{"compound": "amorphous Al2O3 with 7.2 OH per nm²", "system": "surface O atom (bonded to 2 Al, and to Al of the adsorbate; 2.2 Å below the adsorbate-free surface's top heavy atom) beside the adsorbed product of the step O-H* + AlMe3 → O-AlMe2* + CH4, coverage 0.90 per nm²", "method": "PBEsol ΔSCF on r2SCAN+rVV10 geometries", "remark": "its lab check passed, but had no case like this; one small patch, and a learned potential made the glass; the surface is metastable, as it has a lower form; the product may have lower forms", "O 1s binding energy (referenced to the vacuum level of the adsorbate-free surface, calibrated to one measured line) [eV]": 536.65, "oxygen 1s core-electron binding energy shift (ΔCEBE) from the same level in the substrate [eV]": 0.61}